Ca2SrBaP2O (I4mm) | DFT-r2SCAN | hole mass (harmonic mean over directions): 0.362 m_e
In3P2As (Cm) | TASK | hole mass (harmonic mean over directions): 0.172 m_e
Sr4Te3S (Pm-3m) | DFT (LDA) | hole mass (harmonic mean over directions): 0.354 m_e
SrCa3N2F2 (R-3m) | DFT-PBEsol (remark: doubtful) | hole mass (harmonic mean over directions): 1.778 m_e
CsHBrI (Pm) | PBEsol+D3(BJ) (remark: doubtful) | hole mass (harmonic mean over directions): 1.302 m_e
AgAlSiTe3Se (P1) | DFT-PBEsol (remark: doubtful) | hole mass (harmonic mean over directions): 0.325 m_e
CaPbS2 (R-3m) | r²SCAN-L | hole mass (harmonic mean over directions): 0.367 m_e
BiLi2CsBr6 (R-3) | DFT-PBEsol | hole mass (harmonic mean over directions): 1.857 m_e | shear modulus (Hill average): 6.21 GPa | Young's modulus (Hill average): 15.96 GPa | elastic constant C11: 25.86 GPa | elastic constant C12: 8.42 GPa
Au3TaTe4 (P-43m) | DFT-r2SCAN | hole mass (harmonic mean over directions): 0.308 m_e
Zn2ZrO4 (Imma) | DFT (LDA) | hole mass (harmonic mean over directions): 1.369 m_e
Mg2PbHgTe4 (P3m1) | r²SCAN+rVV10 (remark: doubtful) | hole mass (harmonic mean over directions): 0.796 m_e
LiGdO2 (R-3m) | DFT-HSE06 | hole mass (harmonic mean over directions): 1.150 m_e | largest spin moment on one atom: 6.938 μB